* ScHf3Al8 (No. 8), Cd substitutional on Al (site 2 of 4), 1 in 24: DFT (r2SCAN) unit cell dimension a 9.158 angstrom, length of lattice vector b 5.287 angstrom, length of lattice vector c 9.155 angstrom, mean distance between the dopant and its 6 nearest neighbours 2.657 angstrom, ΔV/V (per-atom volumes) 0.780 %
* Cu2B2S3Se (No. 5), P substitutional on S (site 2 of 2), 1 in 12: DFT (r2SCAN) unit cell dimension a 10.45 angstrom, length of lattice vector b 5.006 angstrom, length of lattice vector c 5.138 angstrom, mean distance between the dopant and its 2 nearest neighbours 1.955 angstrom, ΔV/V (per-atom volumes) 0.286 %
* La2SnO5 (Pbam): DFT (r2SCAN) unit cell dimension a 6.606 angstrom, length of lattice vector b 9.719 angstrom, length of lattice vector c 3.394 angstrom
* Mo2SSeTe2 (P1): r2SCAN+rVV10 unit cell dimension a 3.394 angstrom, length of lattice vector b 5.847 angstrom, length of lattice vector c 7.209 angstrom
* palmierite-type strontium orthovanadate, Lu substitutional on Sr (10-fold site), 1 in 6: DFT (r2SCAN) unit cell dimension a 5.607 angstrom, length of lattice vector c 19.65 angstrom, mean distance between the dopant and its 10 nearest neighbours 2.637 angstrom, ΔV/V (per-atom volumes) -2.436 %
* TaWSi4 (P4/mmm): DFT (r2SCAN) unit cell dimension a 3.236 angstrom, length of lattice vector c 7.980 angstrom, D_calc 9.483 g cm⁻³, average distance from each atom to its closest neighbor 2.628 angstrom, separation of the closest pair of atoms 2.606 angstrom
* calcium hexafluorotitanate (CaTiF6) (No. 148), In substitutional on Ti, 1 in 4: DFT-PBEsol unit cell dimension a 5.804 angstrom, length of lattice vector c 14.39 angstrom, mean distance between the dopant and its 6 nearest neighbours 2.067 angstrom, ΔV/V (per-atom volumes) 1.708 %
* LiPd2 (Fd-3m), Au substituting for Li, 1 in 8: DFT (r2SCAN) unit cell dimension a 7.338 angstrom, mean distance between the dopant and its 16 nearest neighbours 3.057 angstrom, ΔV/V (per-atom volumes) -0.124 %
* Sc5Ge2Te2 (No. 64), Sn substitutional on Ge, 1 in 8: DFT (r2SCAN) unit cell dimension a 14.33 angstrom, length of lattice vector b 7.448 angstrom, length of lattice vector c 7.463 angstrom, mean distance between the dopant and its 9 nearest neighbours 2.931 angstrom, ΔV/V (per-atom volumes) 1.098 %
* KMgSbCl6 (No. 149): hybrid DFT (HSE06) unit cell dimension a 6.747 angstrom, length of lattice vector c 6.942 angstrom, D_calc 2.414 g cm⁻³, average distance from each atom to its closest neighbor 2.611 angstrom, separation of the closest pair of atoms 2.520 angstrom
* HfWSi2C4 (No. 156), In substitutional on Si (site 1 of 2), 1 in 8: DFT (r2SCAN) unit cell dimension a 3.267 angstrom, length of lattice vector c 10.95 angstrom, mean distance between the dopant and its 4 nearest neighbours 2.176 angstrom, ΔV/V (per-atom volumes) 3.111 %
* Nb3V2N5 (No. 187), As substitutional on N (next to 3 Nb and 3 V), 1 in 20: DFT (r2SCAN) unit cell dimension a 2.910 angstrom, length of lattice vector c 14.06 angstrom, mean distance between the dopant and its 6 nearest neighbours 2.335 angstrom, ΔV/V (per-atom volumes) 3.395 %